Compound	Case	Theory	Remark	Segregation energy from a substitutional site in bulk Cu (negative if bound) [eV]
Si at the Σ9 (111)/(1̄1̄5)[11̄0] ATGB of fcc Cu	solute swapped for a Cu atom 1.6 Å from the plane of the boundary, one per 1.00 nm² of boundary area	r2SCAN meta-GGA	this method missed its lab check	-0.18
nickel segregated at the Cu(111)∥C-terminated 3C-SiC(1̄1̄1̄) coincidence interface	most compressed Cu site, solute density 1/0.72 nm⁻², coincidence cell 13:9, twist 13.9°, ε(SiC) = -1.4%, -1.4%	r2SCAN meta-GGA	not checked against measurements; an idealized interface, with no sites tried inside the SiC	-0.01